Calculated properties

Formula, Space group, Theory, Volume per atom [A^3/atom]
Ta3Nb2Mo, "Cmmm, No. 65", DFT-r2SCAN, 17.5